{"compound": "monoclinic zirconium oxide", "space_group": "P21/c", "system": "La_Zr-Hf_Zr, charge 0, spin 1/2, about C1 symmetry, nucleus: Zr with 7 O at 2.03 to 2.33 Å, 3.9 Å from the atom with the most spin", "method": "DD-PBE0 on HSE06 geometries", "remark": "a lower, rearranged state exists; the isotropic part lacks core polarization", "Zr-91 spin-dipolar hyperfine constant A_dip (A∥ = A_iso + 2A_dip) [MHz]": -3.51}